Computed values

TaO2(100) grown on HgIn(01-12) by r2SCAN+rVV10 => work of separation 0.55 J/m², shortest distance across 2.30 Å, contact potential 0.85 eV
Pt(111) coating on C(110) (diamond structure) by r2SCAN+rVV10 (remark: this method failed its lab check) => work of separation 4.23 J/m², work of adhesion (at most twice the metal's surface energy) 4.20 J/m², contact angle 0 degrees; vs experimental value: Pt on C (graphite): work of adhesion = 1.83 J/m² (2073 K, liquid metal, contact angle)
Ibam Ba2ZnSb2(010) on P21/c La2SiO5(100) by r2SCAN+rVV10 => work of separation 1.17 J/m², shortest distance across 2.73 Å, interface dipole 1.19 eV
MgB2(0001) grown on In6WO12(0001) by r2SCAN+rVV10 (remark: this method failed a lab check: work of separation) => work of separation 2.56 J/m²